DFT results

Within GGA-PBEsol, NaGdSe2 (R-3m) (-1.6% biaxial strain in the (0001) plane) is found to have a lowest optical phonon frequency at Γ (imaginary shown as negative) of 111.0 cm^-1. CdTiO$_{3}$ (R3c) was studied in GGA-PBEsol, where its lowest optical phonon frequency at Γ (imaginary shown as negative) equals 93.53 cm^-1, its average high-frequency dielectric constant equals 6.400, its mean long-wavelength refractive index equals 2.530 and its optical birefringence (extraordinary minus ordinary) equals -0.174.